DFT results

formula  case  functional  remark  result
clean molybdenum (110) surface  ordered monolayer of the carboxylic acid C13H23F3O2 (R-COOH → RCOO* + ½ H2, R = 12,12,12-trifluorododecyl), coverage 4.09 molecules nm⁻², 2 per surface cell  rev-vdW-DF2  this kind of calculation missed its lab check; such changes were mostly too negative; a carboxylate has bent over, and binds through its carbon too  change in work function on coating 0.38 eV
bare W(110)  ordered monolayer of the thiol C12H10S (R-SH → RS* + ½ H2, R = biphenyl-4-yl), 4.04 molecules per nm², 2 per cell  rev-vdW-DF2  this kind of calculation missed its lab check; such changes were mostly too negative  change in work function on coating -1.66 eV
clean copper (111) surface  ordered monolayer of the carboxylic acid C7H5F9O2 (R-COOH → RCOO* + ½ H2, R = 1H,1H,2H,2H-perfluorohexyl), coverage 3.04 molecules nm⁻², 1 per surface cell  rev-vdW-DF2  this kind of calculation missed its lab check; such changes were mostly too negative  change in work function on coating 0.03 eV
clean monoclinic HfO2(001)  ordered monolayer of the amine C10H6F17N (R-NH2 → RNH2*, R = 1H,1H,2H,2H-perfluorodecyl), coverage 1.9 molecules nm⁻², 1 per surface cell  r2SCAN+rVV10 on rev-vdW-DF2 geometries  this kind of calculation missed its lab check; such changes were mostly too negative  change in work function on coating (the step in the vacuum level, with no band bending) -0.65 eV
α-cristobalite SiO2(101) with 4.9 single silanols per nm²  ordered monolayer of the silanetriol C11H24O3Si (O-H* + R-Si(OH)3 → O-Si(OH)2R* + H2O, R = undec-10-enyl), 2.45 molecules per nm², 1 per cell  optB88-vdW on rev-vdW-DF2 geometries  this kind of calculation missed its lab check; such changes were mostly too negative; the silanes aren't cross-linked  change in work function on coating (the step in the vacuum level, with no band bending) 0.14 eV
β-Si3N4(0001) surface with 6.0 OH/nm² and 6.0 NH/nm²  ordered monolayer of the silanetriol C11H26O4Si (O-H* + R-Si(OH)3 → O-Si(OH)2R* + H2O, R = 11-hydroxyundecyl), coverage 4 molecules nm⁻², 2 per surface cell  BEEF-vdW on rev-vdW-DF2 geometries  this kind of calculation missed its lab check; such changes were mostly too negative; the silanes aren't cross-linked  change in work function on coating (the step in the vacuum level, with no band bending) -0.99 eV
bare wurtzite ZnO(10-10)  ordered monolayer of the phosphonic acid C18H39O3P (R-PO(OH)2 → RPO3H* + H*, R = octadecyl, H* on a surface anion), 2.98 molecules per nm², 1 per cell  BEEF-vdW on rev-vdW-DF2 geometries  this kind of calculation missed its lab check; such changes were mostly too negative  change in work function on coating (the step in the vacuum level, with no band bending) -0.45 eV
clean monoclinic WO3(001)  ordered monolayer of the phosphonic acid C8H19O3P (R-PO(OH)2 → RPO3H* + H*, R = octyl, H* on a surface anion), coverage 3.69 molecules nm⁻², 2 per surface cell  rev-vdW-DF2  this kind of calculation missed its lab check; such changes were mostly too negative; protons moved, so the layer isn't quite the equation's product  change in work function on coating (the step in the vacuum level, with no band bending) -2.05 eV